Calculated properties

Crystal & System & Theory & Remark & Isotropic hyperfine interaction with the indium-115 nucleus [MHz] & A$_{min}$(¹¹⁵In) (hyperfine principal value of smallest magnitude) [MHz] & ¹¹⁵In hyperfine interaction along the principal axis of second-strongest coupling [MHz] & Largest-magnitude principal value of the ¹¹⁵In hyperfine tensor [MHz] \\
\hline
amorphous InGaZnO$_{4}$ quenched at 3 K/ps & In atom (neighbours O at 2.05, 2.09, 2.18, 2.21 and 2.30 Å; nearest metal In at 3.32 Å; 5.6 Å from the defect) at an O vacancy (charge +1; the missing O was bonded to 2 In and 1 Zn; nearest metals In at 2.0 Å, In at 2.1 Å, Zn at 2.1 Å, Ga at 2.9 Å and Zn at 3.4 Å) & LAK on r²SCAN geometries & not checked against measurements; a learned potential made the glass; the isotropic part lacks core polarization; this form is never the stable one in HSE06 & 117 & 114 & 115 & 123 \\